Calculated properties

Experimentally, unstrained HgGa2S4 (I-4) has a refractive index of 2.589 (at 632.8 nm, in the basal plane, 298 K). With PBEsol, we obtain for defect chalcopyrite HgGa₂S₄ (I-4) ((001)-plane biaxial strain: +1%) a minimum optical phonon frequency ω_min at the Γ point (imaginary modes negative) of 57.52 cm⁻¹, an ε∞ (isotropic average) of 6.892 and a directionally averaged long-wavelength refractive index of 2.625. With LDA, we obtain for YPb₃ (Pm-3m) a minimum optical phonon frequency ω_min at the Γ point (imaginary modes negative) of 69.08 cm⁻¹. With GFN1-xTB (tight binding), we obtain for SnSi₇ (Amm2) ((001)-plane biaxial strain: +2%) a minimum optical phonon frequency ω_min at the Γ point (imaginary modes negative) of 48.41 cm⁻¹. With PBEsol, we obtain for Y3ScIn4Ga4N12 (P3m1) a minimum optical phonon frequency ω_min at the Γ point (imaginary modes negative) of 85.10 cm⁻¹.